Q: What does r2SCAN+rVV10 give for the reaction Mo(NtBu)2(NMe2)* + H2 → MoH(NtBu)2* + HNMe2 on methylated amorphous SiO2 (a model of SiOCH), with 2.8 Si-CH3 and 1.4 OH per nm², carrying the product of O-H* + Mo(NtBu)2(NMe2)2 → O-Mo(NtBu)2(NMe2)* + HNMe2 (1.45 nm² cell) (remark: one patch of a glass that a learned potential made; the reference surface relaxed to a lower form; the slab may have a lower form)?
A: The Bader charge of the reacting Mo atom at the transition state is 2.32 e and the Bader charge of the reacting N atom at the transition state is -1.19 e.

Q: What does r2SCAN+rVV10 give for the reaction HBpin → B(pin)* + H* (HBpin = pinacolborane) on bare Mo(110) (1.12 nm² cell)?
A: The Bader charge of the reacting Mo atom at the transition state is 0.19 e, the Bader charge of the reacting B atom at the transition state is 1.24 e and the Bader charge of the reacting H atom at the transition state is -0.36 e.

Task: estimate the r2SCAN+rVV10 result for the reaction MoCl4* → MoCl3* + Cl* (further dissociation; following MoCl5 → MoCl4* + Cl*; the grafted Mo is bonded to four W of the surface) on bare W(110) (1.13 nm² cell).
Answer: Bader charge of the reacting Mo atom at the transition state 0.77 e and Bader charge of the reacting Cl atom at the transition state -0.63 e

Task: estimate the r2SCAN+rVV10 result for the reaction Mo(cht)(CO)3 → Mo(cht)(CO)2* + CO* (Mo(cht)(CO)3 = tricarbonyl(cycloheptatriene)molybdenum) on clean Pt(111) surface (1.07 nm² cell) (remark: its electronic state is in doubt).
Answer: Bader charge of the reacting Mo atom at the transition state 1.38 e and Bader charge of the reacting C atom at the transition state 1.00 e

Task: estimate the r2SCAN+rVV10 result for the reaction O-H* + MoCl5 → O-MoCl4* + HCl at a full inhibitor layer of hexafluoroacetylacetone (enol) (bound by Hhfac + OH* → C5HO2F6* + H2O; 2.7 per nm²), less one molecule per cell, on amorphous Al₂O₃ with 7.2 OH/nm² (1.11 nm² cell) (remark: one patch of a glass that a learned potential made; the slab has a lower form).
Answer: Bader charge of the reacting Mo atom at the transition state 2.25 e and Bader charge of the reacting Cl atom at the transition state -0.52 e

Q: What does r2SCAN+rVV10 give for the reaction O-H* + MoO2Cl2 → O-MoO2Cl* + HCl (first ligand exchange) on rutile SnO₂(110), hydroxylated with 4.7 terminal OH/nm² and 4.7 bridging OH/nm² (1.29 nm² cell) (remark: sensitive to the slab's thickness)?
A: The Bader charge of the reacting Mo atom at the transition state is 2.60 e and the Bader charge of the reacting Cl atom at the transition state is -0.40 e.

Q: What does r2SCAN+rVV10 give for the reaction Mo(CO)5* + H2 → Mo(CO)4(H2)* + CO on TiN(111), with a full layer of O in the places of the next N, and H on one O in three, carrying the product of Mo(CO)6 → Mo(CO)5* + CO (0.93 nm² cell) (remark: the precursor's own reaction is doubtful; the saddle may be that of another motion)?
A: The Bader charge of the reacting Mo atom at the transition state is 1.41 e and the Bader charge of the reacting C atom at the transition state is 1.19 e.

Task: estimate the r2SCAN+rVV10 result for the etch step HBr(g) → Br (on 1 Mo) + H (on 2 Mo) (HBr splitting its H-Br bond, starting over Mo and S) on monolayer MoS2, with one top S in 16 missing (1.40 nm² cell).
Answer: Bader charge of the reacting Mo atom at the transition state 1.26 e, Bader charge of the reacting S atom at the transition state -0.65 e, Bader charge of the reacting Br atom at the transition state -0.44 e and Bader charge of the reacting H atom at the transition state -0.23 e

Task: estimate the r2SCAN+rVV10 result for the reaction MoO2Cl2 → MoOCl2* + O* at a full inhibitor layer of ethanol (bound by EtOH → C2H5O* + ½ H2; 5.7 per nm²), less one molecule per cell, on bare Ru(0001) (1.57 nm² cell) (remark: the inhibitors move aside, over an unknown barrier).
Answer: Bader charge of the reacting Mo atom at the transition state 2.22 e and Bader charge of the reacting O atom at the transition state -1.03 e

Task: estimate the r2SCAN+rVV10 result for the reaction O-MoF5* + H2O → O-MoF4(OH)* + HF (co-reactant's ligand exchange; following O-H* + MoF6 → O-MoF5* + HF; the grafted Mo is bonded to two O of the surface) on hydroxylated (1̄11) surface of monoclinic HfO₂, bearing 2.3 terminal and 2.3 bridging OH groups per square nanometre (1.31 nm² cell) (remark: the reference surface relaxed to a lower form).
Answer: Bader charge of the reacting Mo atom at the transition state 2.92 e, Bader charge of the reacting F atom at the transition state -0.77 e, Bader charge of the reacting O atom at the transition state -1.15 e and Bader charge of the reacting H atom at the transition state 0.68 e

Q: What does r2SCAN+rVV10 give for the reaction Mo(CO)5* + H2 → Mo(CO)4(H2)* + CO on amorphous TiO₂ surface with 4.1 OH groups per nm² after chemisorption of Mo(CO)₆ as Mo(CO)₅* with elimination of CO (1.46 nm² cell) (remark: one patch of a glass that a learned potential made)?
A: The Bader charge of the reacting Mo atom at the transition state is 1.45 e and the Bader charge of the reacting C atom at the transition state is 1.18 e.

Q: What does r2SCAN+rVV10 give for the reaction O-H* + MoO2Cl2 → O-MoO2Cl* + HCl (first ligand exchange) on 4H-SiC(0001), with one OH on each top Si atom (0.98 nm² cell) (remark: on the hexagonally stacked one of this polytype's two terraces)?
A: The Bader charge of the reacting Mo atom at the transition state is 2.62 e and the Bader charge of the reacting Cl atom at the transition state is -0.60 e.

Q: What does r2SCAN+rVV10 give for the ligand transfer O* + COCl2 → O-COCl* + Cl*, which hands Cl to a top Mo atom (originally bonded to 6 O) on bare alpha-MoO₃(010) (1.29 nm² cell) (remark: the slab may be too thin)?
A: The Bader charge of the reacting Mo atom at the transition state is 2.80 e, the Bader charge of the reacting O atom at the transition state is -0.80 e, the Bader charge of the reacting C atom at the transition state is 1.54 e and the Bader charge of the reacting Cl atom at the transition state is -0.39 e.

Q: What does r2SCAN+rVV10 give for the reaction Mo(C6H6)2 → Mo(C6H6)* + C6H6* on clean Co(0001) surface (0.84 nm² cell) (remark: crowded by its periodic images; the saddle covers only part of the step)?
A: The Bader charge of the reacting Mo atom at the transition state is 0.85 e.

Q: What does r2SCAN+rVV10 give for the reaction O-H* + MoO2Br2 → O-MoOBr2(OH)* on amorphous WO3 with 4.1 OH per nm² (a model of tungsten's native oxide) (1.46 nm² cell) (remark: one patch of a glass that a learned potential made)?
A: The Bader charge of the reacting Mo atom at the transition state is 2.47 e.

Task: estimate the r2SCAN+rVV10 result for the reaction Mo(cht)(CO)2* + H2 → Mo(cht)(CO)(H2)* + CO on amorphous Si3N4 with 4.3 NH2 and 4.3 NH per nm², carrying the product of Mo(cht)(CO)3 → Mo(cht)(CO)2* + CO (1.16 nm² cell) (remark: one patch of a glass that a learned potential made; the slab has a lower form).
Answer: Bader charge of the reacting Mo atom at the transition state 1.36 e and Bader charge of the reacting C atom at the transition state 1.00 e

Q: What does r2SCAN+rVV10 give for the reaction MoO2Cl2 → MoO2Cl* + Cl* at a full inhibitor layer of ethanol (bound by EtOH → C2H5O* + ½ H2; 4.7 per nm²), less one molecule per cell, on clean Cu(111) surface (1.48 nm² cell) (remark: the inhibitors move aside, over an unknown barrier)?
A: The Bader charge of the reacting Mo atom at the transition state is 2.01 e and the Bader charge of the reacting Cl atom at the transition state is -0.60 e.